Calculated properties

RuSn2H6 (Fm-3m) by DFT-HSE06 -> theoretical smallest direct gap 1.01 eV
Sr2NdSbO6 (No. 14) by DFT-r2SCAN -> theoretical density 6.03 g/cm^3, energy relative to the most stable decomposition products -26 meV atom⁻¹; vs expt.: Sr2NdSbO6 (tetragonal): density 6.13 g/cm³
IrTaO4 (No. 14) by DFT-HSE06 -> theoretical bandgap energy 1.56 eV
AuScO2 (No. 194) by DFT-HSE06 -> net magnetization 0.00 Bohr magnetons per atom
LaAl3C3 (10-10) surface (No. 194) by r²SCAN+rVV10 -> IP 3.62 eV
Ti2CO (10-14) surface (No. 166) by DFT-r2SCAN -> work function φ 2.71 eV
Ga8Ti7OsO28 (No. 1) by DFT-HSE06 -> theoretical bandgap energy 2.61 eV
Sc3Ti2B4N3 (10-10) surface (No. 186) by DFT-r2SCAN -> E_surf 2.87 J/m^2